We ran LAK on Ru4LaCe in F-43m, no. 216 and found that its density of states within about 0.4 eV of the Fermi energy is 1.207 states/eV per atom.
We ran GGA-PBEsol on rock-salt niobium carbide in Fm-3m, no. 225 and found that its density of states within about 0.4 eV of the Fermi energy is 0.375 states/eV per atom.